Calculated properties

Calculations on Sr<sub>3</sub>SnF<sub>2</sub> in Cmcm (at a pressure of 1 GPa) with DFT-PBEsol yield an onset of strong absorption (10 per μm) of 1.323 eV, a reflectance at 589 nm of 43.91 %, a refractive index at 589 nm of 3.327, an extinction coefficient at 589 nm of 2.237, a refractive index at 193 nm of 0.850 and an extinction coefficient at 193 nm of 0.999.

Calculations on PbMg2Cl6 in P-31m (+1.12% shear strain between [1-100] and [11-20]) with DFT (r2SCAN) yield an onset of strong absorption (10 per μm) of 4.816 eV, a reflectance at 589 nm of 10.02 %, a refractive index at 589 nm of 1.926, an extinction coefficient at 589 nm of 0.000, a refractive index at 193 nm of 1.719 and an extinction coefficient at 193 nm of 1.310.

With HSE06+D3(BJ), we obtain for CSe<sub>2</sub> in Cmce an onset of strong absorption (10 per μm) of 3.134 eV, a reflectance at 589 nm of 18.73 %, a refractive index at 589 nm of 2.526, an extinction coefficient at 589 nm of 0.000, a refractive index at 193 nm of 1.598 and an extinction coefficient at 193 nm of 0.251.

With LAK, we obtain for Ga<sub>4</sub>Al<sub>2</sub>N<sub>5</sub>P in Cm (at a pressure of 6 GPa) an onset of strong absorption (10 per μm) of 4.232 eV, a reflectance at 589 nm of 17.41 %, a refractive index at 589 nm of 2.432, an extinction coefficient at 589 nm of 0.006, a refractive index at 193 nm of 2.937 and an extinction coefficient at 193 nm of 1.162.

Calculations on chalcopyrite CuBSe2 in I-42d with SOGGA11 yield an onset of strong absorption (10 per μm) of 2.382 eV, a reflectance at 589 nm of 36.05 %, a refractive index at 589 nm of 4.003, an extinction coefficient at 589 nm of 0.092, a refractive index at 193 nm of 2.565 and an extinction coefficient at 193 nm of 2.301.

Calculations on HfZrMo<sub>4</sub>O<sub>16</sub> in C2 (under biaxial strain of +1% in the (001) plane, other dimensions fixed) with hybrid DFT (HSE06) yield an onset of strong absorption (10 per μm) of 4.699 eV, a reflectance at 589 nm of 14.54 %, a refractive index at 589 nm of 2.233, an extinction coefficient at 589 nm of 0.000, a refractive index at 193 nm of 2.316 and an extinction coefficient at 193 nm of 1.464.

Calculations on cubic perovskite RbCdF<sub>3</sub> with DFT (LDA) yield an onset of strong absorption (10 per μm) of 4.997 eV, a reflectance at 589 nm of 5.546 %, a refractive index at 589 nm of 1.616, an extinction coefficient at 589 nm of 0.000, a refractive index at 193 nm of 1.665 and an extinction coefficient at 193 nm of 0.623.

Calculations on MgCdSe<sub>2</sub> in Amm2 (+0.5% equibiaxial strain in (100)) with DFT-PBEsol yield an onset of strong absorption (10 per μm) of 2.779 eV, a reflectance at 589 nm of 21.76 %, a refractive index at 589 nm of 2.730, an extinction coefficient at 589 nm of 0.208, a refractive index at 193 nm of 2.350 and an extinction coefficient at 193 nm of 1.975.